crystal; space group; case; method; remark; result
SnSi2; I41/amd; -0.8% biaxial strain in the (110) plane; DFT (r2SCAN); -; "lattice constant a 4.097 Å; lattice constant c 17.41 Å; density 3.975 g/cm³; mean distance to the nearest neighbour 2.458 Å; shortest distance from Si to its first shell of neighbours 2.403 Å; longest distance from Si to its first shell of neighbours 2.568 Å"
ordered In₀.₈₇₅Al₀.₁₂₅As; R3m; -; PET-MAD-S 1.6+D3(BJ) (machine-learned potential); -; volume 27.3 Å³ per atom
ordered Cd₀.₆Zn₀.₄S₀.₈Se₀.₂; R3m; -; hybrid DFT (HSE06); -; lowest optical phonon at the zone centre (negative if imaginary) 29.42 cm⁻¹
AgCoMg₂; P4/mmm; -; SCAN+rVV10; doubtful: a missing or small moment may come from starting with too little spin, or none; "density of states within about 0.2 eV of the Fermi level 0.356 states/eV per atom; mean Fermi velocity 5.452 10⁵ m/s"
PbNaSeCl; R3m; -; DFT (PBEsol); -; long-wavelength refractive index (mean over directions) 2.417
CrWVTa₃; Imm2; -; DFT (PBEsol); -; "density of states within about 0.4 eV of the Fermi level 1.067 states/eV per atom; highest zone-centre vibration of the computed cell 260.0 cm⁻¹; energy of mixing from Ta4WCr and V4WCr in the P4/mmm structure 35.23 meV/atom"
Ir₃Fe; P4/mmm; (001) in-plane biaxial strain of +0.75%; PET-OMat-S (machine-learned potential); -; volume 14.0 Å³ per atom
LaBiO2S; I4mm; -; DFT (PBEsol); -; "shear modulus (Hill average) 17.69 GPa; Young's modulus (Hill average) 49.35 GPa; elastic constant C11 174.0 GPa; elastic constant C12 57.74 GPa; elastic constant C13 34.86 GPa"
Li₂NaP; Fm3̄m; -; PET-OMat-S (machine-learned potential); -; formation energy -0.56 eV per atom
Ca4Co2NiPtN4; Fmmm; -; OFR2; -; "density of states within about 0.4 eV of the Fermi level 0.574 states/eV per atom; energy of mixing from Ca2CoNiN2 and Ca2CoPtN2 in the Pmmm structure -11.18 meV/atom"
ordered Al₀.₂₅In₀.₅Ga₀.₂₅Te₀.₅Se₀.₂₅S₀.₂₅; Cm; -; OFR2; -; hole mass (harmonic mean over directions) 0.381 m_e
Zn₂AuTi; F4̄3m; same cell size and shape as TiPdZn₂; DFT (LDA); -; "density of states within about 0.2 eV of the Fermi level 0.461 states/eV per atom; mean Fermi velocity 4.210 10⁵ m/s"
Al₂Ba₂O₅; C2/m; -; DFT (PBEsol); -; bulk modulus 112 GPa
CdCaH₂O₂F₂; Pm; -; SevenNet-0 (machine-learned potential); -; volume 12.4 Å³ per atom
Al₂InN₃; P3m1; +2.25% biaxial strain parallel to (101̄0), zero out-of-plane strain; HISS; -; computed smallest direct gap 2.639 eV
hexagonal magnesium diboride; -; strained +1.5% in shear between [11̄00] and [112̄0]; hybrid DFT (HSE06); -; "density of states within about 0.2 eV of the Fermi level 0.187 states/eV per atom; mean Fermi velocity 9.463 10⁵ m/s; energy relative to the unstrained cell 0.370 meV/atom; shear stress 2.370 GPa"